Simulation summary

Calculations on an H atom (of a hydroxyl; nearest O at 1.001 and 1.71 Å; its O has Zn at 2.00 Å (which has 5 O), Zn at 2.05 Å (4 O), In at 2.21 Å (5 O)) at interstitial H (charge +1; as a hydroxyl; nearest metals Zn at 2.4 Å, Zn at 2.4 Å, In at 2.5 Å, Ga at 2.6 Å and Ga at 2.9 Å) in InGaZnO4 quenched into the amorphous state at 3 K ps⁻¹ with HSE06 on r2SCAN geometries (remark: such values missed their lab check, which had only other elements; a learned potential made the glass; includes a lasting rearrangement of the glass) yield a ²H quadrupolar coupling constant (C_Q) of 0.190 MHz and a η (EFG) of 0.08.

Calculations on an H atom (neighbours Zn at 1.64 Å (which has 2 O), In at 1.89 Å (5 O); nearest O at 2.50 and 2.60 Å; H at 2.25 Å) at an O vacancy holding two H (charge 0; as two H on metals; the missing O was bonded to 1 In, 1 Ga and 1 Zn; nearest metals Zn at 1.5 Å, Ga at 2.0 Å, In at 2.2 Å, Ga at 2.8 Å and Zn at 3.7 Å) in a-In–Ga–Zn–O with cation ratio In:Ga:Zn = 2:1:1 with r2SCAN meta-GGA (remark: such values missed their lab check, which had only other elements; a learned potential made the glass) yield a ²H quadrupolar coupling constant (C_Q) of 0.047 MHz and a η (EFG) of 0.70.

With HSE06 on r2SCAN geometries, we obtain for an H atom (neighbours Zn at 1.72 Å (which has 3 O), In at 2.06 Å (4 O), In at 2.28 Å (5 O); nearest O at 2.63 and 2.79 Å) at an O vacancy holding two H (charge +2; as one H on metal and a hydroxyl; the missing O was bonded to 3 In and 1 Zn; nearest metals Zn at 1.9 Å, In at 2.0 Å, In at 2.3 Å, In at 2.9 Å and Zn at 3.7 Å) in a-In–Ga–Zn–O with cation ratio In:Ga:Zn = 1:1:2 (remark: such values missed their lab check, which had only other elements; a learned potential made the glass) a ²H quadrupolar coupling constant (C_Q) of -0.034 MHz and a η (EFG) of 0.85.

Calculations on an H atom (neighbours Ga at 1.60 Å (which has 4 O), Ga at 2.14 Å (5 O), Ga at 2.19 Å (4 O); nearest O at 2.54 and 2.56 Å; H at 2.15 Å) at an O vacancy holding two H (charge 0; as two H on metals; the missing O was bonded to 3 Ga; nearest metals Ga at 1.7 Å, Ga at 1.9 Å, Ga at 2.1 Å, Ga at 2.9 Å and Ga at 3.2 Å) in amorphous Ga2O3 with LAK on r2SCAN geometries (remark: such values missed their lab check, which had only other elements; a learned potential made the glass) yield a ²H quadrupolar coupling constant (C_Q) of 0.072 MHz and a η (EFG) of 0.19.